DFT results

According to rev-vdW-DF2, a bilayer of SnSSe (S-Sn-Se from the bottom) on SnS2 sliding from AbC AcB to AbC BaC stacking (sites lettered from the bottom, anions in capitals, strained to a common lattice) (remark: not checked against measurements; sensitive to the choice of valence shells) has an areal interlayer binding energy of the AbC BaC stacked bilayer of 17.32 meV/Å², an energy barrier to interlayer sliding away from AbC BaC stacking of 23.22 meV per unit cell, a sliding energy barrier per unit area, starting from AbC BaC stacking of 1.942 meV/Å², an energy barrier to interlayer sliding away from AbC AcB stacking of 18.47 meV per unit cell and a peak interlayer shear stress (AbC BaC start) of 442 MPa.
According to DFT (LDA), an antiparallel bilayer of CdCl2 sliding from AbC AcB to AbC BaC stacking (sites lettered from the bottom, anions in capitals) (remark: not checked against measurements; the LDA lacks long-range dispersion) has an interlayer E_bind of 7.06 meV/Å².
At the optB86b-vdW level, bilayer Ga2Te3 in the α-In2Se3 structure, fourfold sides pointing away from the interface, on the sliding path from AbBcA BaCcB to AbBcA CbAaC stacking (stacking order: bottom → top, anions: uppercase) (remark: not checked against measurements; rough, as the gap is nearly or fully closed; a layer's own planes slip at some shifts, so it may keep its form only by symmetry; sensitive to the choice of valence shells) shows an interlayer E_bind of 22.56 meV/Å².
According to optB86b-vdW, monolayer WSe2 supported by a polar CuBiP2Se6 monolayer ((2×2) on (1×1), polar sheet strained to be commensurate, its out-of-plane polarisation away from the WSe2 stacked on its non-Cu side) (remark: not checked against measurements; sensitive to the choice of valence shells) has an interlayer E_bind of 19.94 meV/Å² and an interlayer distance between facing atomic planes of 3.380 Å.
According to optB86b-vdW, a bilayer of BiTeBr (Te-Bi-Br from the bottom) sliding from AbC AbC to AbC BcA stacking (stacking order: bottom → top, anions: uppercase) (remark: not checked against measurements; sensitive to the choice of valence shells) has an AbC AbC-stacked interlayer binding energy of 17.19 meV/Å², a sliding energy barrier from AbC AbC stacking of 24.94 meV per unit cell, an area-normalized sliding barrier from AbC AbC stacking of 1.583 meV/Å², an energy barrier for sliding out of AbC BcA stacking of 15.61 meV per unit cell and an ideal interlayer shear strength for sliding from AbC AbC stacking of 313 MPa.
According to optB86b-vdW, a MoS2 multilayer (N = 4) with the atomic-plane sequence AbA CaC AbA BcB (stacking order: bottom → top, anions: uppercase) (remark: not checked against measurements; this method probably binds layers somewhat too strongly) has an interlayer E_bind (per interface) of 25.21 meV/Å².